{"formula": "Bi2Te2O7", "sg": "C2/m", "xc": "r2SCAN shifted to the HSE06 gap", "direct absorption edge (α = 1 μm⁻¹) [eV]": 4.19, "calculated energy difference ΔE (absorption onset minus band gap) [eV]": 0.55, "direct absorption edge (α = 10 μm⁻¹) [eV]": 4.50, "direct-transition absorption coefficient α(589 nm) [per μm]": 0.00, "limiting efficiency of a 0.5-micrometre-thick solar cell based on the direct absorption spectrum [%]": 0.0}
{"formula": "Y6MgSi2Se14", "sg": "P3, trigonal", "xc": "r2SCAN shifted to the HSE06 gap", "direct absorption edge (α = 1 μm⁻¹) [eV]": 3.02, "calculated energy difference ΔE (absorption onset minus band gap) [eV]": 0.28, "direct absorption edge (α = 10 μm⁻¹) [eV]": 3.38, "direct-transition absorption coefficient α(589 nm) [per μm]": 0.00, "limiting efficiency of a 0.5-micrometre-thick solar cell based on the direct absorption spectrum [%]": 4.3}
{"formula": "Na3ErBr6", "sg": "C2", "xc": "r2SCAN+rVV10 shifted to the HSE06 gap", "remark": "4f levels left out", "direct absorption edge (α = 1 μm⁻¹) [eV]": 5.95, "calculated energy difference ΔE (absorption onset minus band gap) [eV]": 0.19, "direct absorption edge (α = 10 μm⁻¹) [eV]": 6.12, "direct-transition absorption coefficient α(589 nm) [per μm]": 0.00, "limiting efficiency of a 0.5-micrometre-thick solar cell based on the direct absorption spectrum [%]": 0.0}
{"formula": "Li2BaCl4", "sg": "I-42d, tetragonal", "xc": "r2SCAN+rVV10 shifted to the HSE06 gap", "direct absorption edge (α = 1 μm⁻¹) [eV]": 7.02, "calculated energy difference ΔE (absorption onset minus band gap) [eV]": 0.09, "direct absorption edge (α = 10 μm⁻¹) [eV]": 7.58, "direct-transition absorption coefficient α(589 nm) [per μm]": 0.00, "limiting efficiency of a 0.5-micrometre-thick solar cell based on the direct absorption spectrum [%]": 0.0}
{"formula": "Lu2CuO4", "sg": "I4/mmm, tetragonal", "xc": "r2SCAN shifted to the HSE06 gap", "direct absorption edge (α = 1 μm⁻¹) [eV]": 3.47, "calculated energy difference ΔE (absorption onset minus band gap) [eV]": 0.82, "direct absorption edge (α = 10 μm⁻¹) [eV]": 3.51, "direct-transition absorption coefficient α(589 nm) [per μm]": 0.00, "limiting efficiency of a 0.5-micrometre-thick solar cell based on the direct absorption spectrum [%]": 1.2}
{"formula": "Sr2InRhO5", "sg": "Cmc21, orthorhombic", "xc": "r2SCAN shifted to the HSE06 gap", "direct absorption edge (α = 1 μm⁻¹) [eV]": 2.97, "calculated energy difference ΔE (absorption onset minus band gap) [eV]": 0.22, "direct absorption edge (α = 10 μm⁻¹) [eV]": 3.47, "direct-transition absorption coefficient α(589 nm) [per μm]": 0.00, "limiting efficiency of a 0.5-micrometre-thick solar cell based on the direct absorption spectrum [%]": 4.7}
{"formula": "Sr2Mn3O8", "sg": "C2/m, monoclinic", "xc": "r2SCAN+U shifted to the HSE06 gap", "direct absorption edge (α = 1 μm⁻¹) [eV]": 3.61, "calculated energy difference ΔE (absorption onset minus band gap) [eV]": 0.35, "direct absorption edge (α = 10 μm⁻¹) [eV]": 4.07, "direct-transition absorption coefficient α(589 nm) [per μm]": 0.00, "limiting efficiency of a 0.5-micrometre-thick solar cell based on the direct absorption spectrum [%]": 1.0}
{"formula": "Cs4Ga2Se5", "sg": "P-1, triclinic", "xc": "r2SCAN+rVV10 shifted to the HSE06 gap", "direct absorption edge (α = 1 μm⁻¹) [eV]": 3.47, "calculated energy difference ΔE (absorption onset minus band gap) [eV]": 0.22, "direct absorption edge (α = 10 μm⁻¹) [eV]": 4.06, "direct-transition absorption coefficient α(589 nm) [per μm]": 0.00, "limiting efficiency of a 0.5-micrometre-thick solar cell based on the direct absorption spectrum [%]": 1.5}